DFT results

Compound	Case	Method	Remark	Result
heavily doped AlP (F-43m) with 1.56% substitution of P by Te ([Te] = 3.8×10²⁰ cm⁻³)	periodic dopants in charge state q = 0, undoped lattice parameters from r2SCAN, w/o SOC	r2SCAN meta-GGA	not checked against measurements	EF − EC 0.222 eV
S adsorbed on clean Ir(100), coverage 13.6 nm⁻²	reaction S(g) → S(surface), cell area 1.18 nm²	RPBE//r2SCAN+rVV10	r2SCAN+rVV10 missed its lab check; a rebuilt layer, which a real surface needn't reach	avg. reaction energy, zero to current coverage -3.70 eV
In_Si in the vicinity of the Si4O5N2/Si(001) interface	distance from interface 1 into the Si: 3.4 Å	HSE06 hybrid DFT	one site in one model; this method missed its lab check	trap energy ET − EV for the 0/-1 transition, referenced to the Si valence band 0.11 eV
HfO2/SiO2 on (001) Si0.5Ge0.5 coherently strained to silicon	O atom (bonded to 2 Si at 1.65 to 1.66 Å with an angle of 139°; 2.3 Å from the defect's centre; 0.1 Å into the Si0.5Ge0.5 from the Si0.5Ge0.5/SiO2 interface at the channel's upper face) at a Si dangling bond (backed by one Ge, one O and one Si) with added Cl (charge 0; 0.2 Å into the Si0.5Ge0.5 from the Si0.5Ge0.5/SiO2 interface at the channel's upper face) in a stack	HSE06 ΔSCF	atoms' shifts narrowly missed their lab check; one small model of the interface; the alloy is an ordered stand-in; includes this model's interface dipole	O 1s BE shift vs. the mean BE inside defect-free a-SiO2 on the channel's top surface -0.88 eV